compound, symmetry, system, method, remark, result
V3CuO8, "C2/m, monoclinic", -1% biaxial strain in the (010) plane, HSE06, doubtful, calculated smallest direct gap 2.653 eV; largest spin moment on one atom 0.968 μB
IrLi4O4, "I4/m, tetragonal", -, PBEsol, not the ground state, lowest optical phonon at the zone centre (negative if imaginary) 176.8 cm⁻¹